First-principles data

scalar-relativistic PBE0 gives the isolated neutral Mg–V diatomic system (vs. Ecm, classical scattering on the repulsive part of V(r), lowest state found) (remark: not checked against measurements) a momentum-transfer cross section (at 100 eV) of 3.03 Å², a momentum-transfer cross section (at 300 eV) of 1.63 Å², a momentum-transfer cross section (at 1000 eV) of 0.729 Å² and a momentum-transfer cross section (at 3000 eV) of 0.327 Å². TASK gives interstitial H near the interface of orthorhombic Hf0.5Zr0.5O2(100) on amorphous SiO2 (0.9 Å into the amorphous SiO2 from interface 1, bonded to 1 O at charge +1, bonded to 1 Si at charge -1) (remark: one site in one model; the same calculation in HSE06 missed its lab check) a transition level above valence band of orthorhombic Hf0.5Zr0.5O2 (+1/-1) of 3.36 eV. ωB97M-V//ωB97X-D3(BJ) gives the gas-phase dissociation SnMe(OH)⁺ → SnMe⁺ + OH (remark: not checked against measurements) a dissociation energy at 0 K of 2.41 eV. r2SCAN+rVV10 gives CH4 on the bare Ta-terminated θ-TaN(0001) surface (intact molecule, surface coverage 1.12 nm^-2) (remark: the surface is metastable, as it has a lower form) a net Bader charge on the adsorbate of -0.03 e and a work function change on adsorption of -0.15 eV. PBEsol predicts that the band of the bend of OH bonded to Si (one mode per cell) at the reacting site after the step O-H* + RuCp2 → O-Ru(C5H5)* + CpH on α-cristobalite SiO2(101) with 4.9 single silanols per nm² (1.6 nm² cell) (remark: not checked against measurements; the product may have lower forms) has an infrared intensity (per cell, field normal to the surface) of 31 km/mol. transition-state theory on rev-vdW-DF2//r2SCAN+rVV10 predicts that the reaction O-SiMe3* + NH3 → O-H* + SiMe3(NH2) (inhibitor's displacement; following O-H* + SiMe3(NMe2) → O-SiMe3* + HNMe2; the grafted Si is bonded to one O of the surface) on hydroxylated (0001) surface of α-Al2O3 with a bridging OH density of 15.3 nm⁻² (slab model with a 1.37 nm² lateral cell) (remark: not checked against measurements) has a log10 of the rate constant of crossing the barrier in s⁻¹ (from the adsorbed state, 300 °C) of -6.8 and a log10 of the rate constant of crossing the barrier in s⁻¹ (from the adsorbed state, 400 °C) of -4.1. ωB97M-V//ωB97X-D3(BJ) gives the gas-phase insertion NbBr5 + SiCl2 → Nb(SiBrCl2)Br4 (remark: this method missed its lab check on transition metals' reaction enthalpies) a reaction enthalpy at 298 K of -138.0 kJ/mol, a Gibbs energy of reaction at 100 °C and 1 bar of -70.2 kJ/mol, a Gibbs energy of reaction at 200 °C and 1 bar of -51.1 kJ/mol, a Gibbs energy of reaction at 300 °C and 1 bar of -32.2 kJ/mol and a Gibbs energy of reaction at 400 °C and 1 bar of -13.3 kJ/mol. r2SCAN+rVV10 on rescaled rev-vdW-DF2 geometries predicts that atomic H on the Al-terminated Al3Ta(110) surface (1.4 H atoms/nm², most stable site) (remark: the same calculation in rev-vdW-DF2 missed its lab check on pure metals) has an adsorption energy (H taken from gaseous ½ H2, negative if exothermic) of 0.02 eV. r2SCAN+rVV10 predicts that an isolated W atom on suspended defect-free single-layer 2H-MoS2, strained 6% biaxially in tension (activated state for permeation through the membrane) has a deformation energy of the sheet of 2.26 eV. PBEsol ΔSCF on r2SCAN+rVV10 geometries predicts that a surface W atom (bonded to 10 W, and to 2 C of the adsorbate; 0.1 Å above the adsorbate-free surface's top heavy atom) beside intact adsorbed Ru(EtCp)2 on bare W(110) surface (surface concentration Γ = 0.88 nm⁻²) (remark: its lab check passed, but had no case like this; partly dissociated, with a bond stretched by over 18%) has a core-level W 4f7/2 binding energy (from the Fermi level, calibrated to one measured line) of 31.28 eV and a core-level W 4f7/2 binding-energy shift (relative to the substrate's own line) of -0.11 eV. r2SCAN gives a vacancy of O next to interstitial H in bixbyite In2O3 in Ia-3 (net spin 1 μB at charge +2 and 0 μB at charge +1, in a metastable form at charge +2) (remark: one charge is never the lowest (negative U); the pair isn't bound at some charges; one vibration describes it poorly; such values missed their lab check) an effective phonon energy (charge +2, along the +2/+1 configuration coordinate) of 78 meV and an effective phonon energy (charge +1, along the +2/+1 configuration coordinate) of 49 meV. RPBE + transition-state theory with r2SCAN vibrations predicts that the Y_i defect in yttrium monosilicide in Cmcm (remark: the same calculation in r2SCAN missed its lab check on diffusion in compounds) has a log10 of the defect's own diffusion coefficient in cm²/s at 300 °C (along b) of -11.6.